formula; space group; case; method; remark; result
ZrO₂ (polar orthorhombic, No. 29) doped with La and Nb on 12.5% and 12.5% of the cation sites respectively; -; σ = 0, Zr₂₄La₄Nb₄O₆₄ SQS (one configuration), homogeneous P reversal through P4_2/nmc; r²SCAN+rVV10; the polar phase is strongly distorted; "mean distance moved by the anions relative to the cations 0.419 Å; path-averaged Z* per anion -2.00 e"
a-In–Ga–Zn–O with cation ratio In:Ga:Zn = 2:1:2; -; Zn atom (bonded to 4 O at 1.91 to 2.19 Å), defect-free quenched configuration #3; LAK on r²SCAN geometries; "such values missed their lab check; a learned potential made the glass"; QCC C_Q for Zn-67 34.5 MHz
gas-phase reaction CoF2 + SiH4 → CoHF + SiH3F; -; -; transition-state theory on r²SCAN-D4//PBE0-D3(BJ); "not checked against measurements; the program warned about an electronic state; oxidative addition wasn't searched"; "log10 of the rate per molecule in s⁻¹ at a co-reactant partial pressure of 100 Pa and 200 °C 2.3; log10 of the rate per molecule in s⁻¹ at a co-reactant partial pressure of 100 Pa and 300 °C 2.6; log10 of the rate per molecule in s⁻¹ at a co-reactant partial pressure of 100 Pa and 400 °C 2.8"
an extra Ru atom in amorphous AlN; -; charge 0, mean over cells' lowest sites; r²SCAN+rVV10 on r²SCAN geometries; "not checked against measurements; a learned potential made the glass"; "incorporation energy with respect to bulk Ru 2.76 eV; solution energy relative to a free Ru atom -3.91 eV"
dissociative electron attachment to gas-phase AsF₂ yielding F⁻ and AsF; -; -; B2GP-PLYP-D3(BJ)//ωB97X-D3(BJ); not checked against measurements; thermochemical threshold Eth(0 K) 1.17 eV
CdS; P6₃mc; slip by 1/3[-12-10] on the (10-10) plane, interplanar spacing at the slip plane 2.32 Å, 3% compressive strain normal to the slip plane, work against the constant normal stress included; r2SCAN; not checked against measurements; "unstable SFE with out-of-plane relaxation only 578 mJ/m²; fraction of the full slip at which the generalized stacking fault energy peaks, relaxed only along the normal 0.5; τ_max (relaxed only along the normal) 4.77 GPa"
D022 TaPd₃; -; -; RPBE + Boltzmann transport with electron-phonon scattering; the same calculation in r2SCAN missed its lab check; "phonon-limited electrical resistivity along a at 295 K 9.69 uOhm cm; ρph along the c axis at 295 K 14.1 uOhm cm; 295 K lattice-scattering resistivity ρph (harmonic mean over the three principal axes) 10.8 uOhm cm; electron mean free path at 295 K, ρλ/ρph 14.1 nm"
*HI → *H + *I on Rh(111), I precoverage 6.0 atoms/nm²; -; in-plane cell area 1.01 nm²; rev-vdW-DF2; not checked against measurements; ΔE_rxn (species adsorbed separately) -0.92 eV